Computed values

1. magnesium sulfide [P4_2/mnm, #136], (100) surface plane, 10.2 Å film: TASK ionization energy 7.0 eV
2. Bi5Sb7 [Cm], (010) surface, 13.2 Å film: BEEF-vdW (remark: doubtful: the cells may differ in a second way, such as a distortion that only some of them made, so their differences needn't come from the stated change) ionization energy 4.5 eV
3. ordered Mg0.5Hg0.5S [Pmc2_1, #26], (010) surface plane, 21.0 Å film: HSE ionization energy 6.8 eV
4. Ba2NiF6, (0001) film, about 9 Å thick (on the ordered crystal's own axes), with Sr for the outermost Ba: rVV10 ionization energy 4.9 eV
5. Cs2SnBr4I2 [I4/mmm, #139], (100) surface plane, 4.0 Å film: AM05 ionization energy 5.9 eV
6. barium aluminum titanium oxide BaAl2Ti2O8 [P-3, #147], (10-11) surface plane, 4.1 Å film: HSE ionization energy 7.5 eV
7. tetragonal thallium monosulfide [I4/mcm, #140], (101) surface plane, 7.7 Å film: GGA-PBEsol ionization energy 4.9 eV
8. potassium scandium selenide KScSe2 [R-3m, #166], (11-20) surface plane, 3.9 Å film: GGA-PBEsol ionization energy 5.2 eV